Computed values

- tetragonal VAuZn2 (space group P4/mmm, no. 123), using the MnAuZn2 cell parameters: LDA (VWN) D(E) averaged from about 0.2 eV below to about 0.2 eV above E_F 0.558 states/eV per atom, mean Fermi velocity ⟨v_F⟩ 4.111 10⁵ m/s
- orthorhombic WMo4 (space group Fmmm, no. 69): GGA-PBEsol D(E) averaged from about 0.2 eV below to about 0.2 eV above E_F 0.594 states/eV per atom
- cubic BaHg (space group Pm-3m, no. 221), using the SrHg cell parameters: GGA-PBEsol D(E) averaged from about 0.2 eV below to about 0.2 eV above E_F 0.626 states/eV per atom, mean Fermi velocity ⟨v_F⟩ 7.516 10⁵ m/s, intraband plasma frequency ω_p (isotropic average) 5.698 eV, bulk resistivity × MFP, directional mean 12.07 10⁻¹⁶ Ω m²
- MnFeCo (space group P3m1), +2.4% uniaxial strain along [11-20]: GGA-PBEsol (remark: doubtful) D(E) averaged from about 0.2 eV below to about 0.2 eV above E_F 1.388 states/eV per atom, mean Fermi velocity ⟨v_F⟩ 2.884 10⁵ m/s, spin polarization near the Fermi level -5.95 %, largest single-site spin moment (m_max) 0.844 Bohr magnetons, strain energy 7.469 meV per atom, axial stress under uniaxial loading (tensile positive) 9.445 GPa
- hexagonal LaAuIn (space group P-62m, no. 189): optB88-vdW D(E) averaged from about 0.2 eV below to about 0.2 eV above E_F 0.513 states/eV per atom
- tetragonal copper monosulfide (space group P42/mmc, no. 131), +3% uniaxial deformation along [110]: PBE+D4 D(E) averaged from about 0.2 eV below to about 0.2 eV above E_F 0.385 states/eV per atom, mean Fermi velocity ⟨v_F⟩ 6.262 10⁵ m/s, strain energy -0.186 meV per atom, axial stress under uniaxial loading (tensile positive) -0.080 GPa
- alpha-terbium: LDA D(E) averaged from about 0.2 eV below to about 0.2 eV above E_F 8.217 states/eV per atom, spin polarization near the Fermi level -80.86 %, largest single-site spin moment (m_max) 5.836 Bohr magnetons; vs expt.: ordered moment 9.5 μB (hcp, for Tb, neutron diffraction)
- trigonal Ga2NAs (space group P3m1, no. 156), (0001) biaxial strain, ε = -2.4%: r²SCAN D(E) averaged from about 0.2 eV below to about 0.2 eV above E_F 0.130 states/eV per atom